Computed values

Compound  Symmetry  Case  Method  Relative energy vs. the C2 ordering with 100% heteroatomic pairs [meV atom⁻¹]
YScSi$_2$O$_7$  C2/c, monoclinic  ordering with C2 symmetry, 33% of pairs unlike  PBEsol  18.51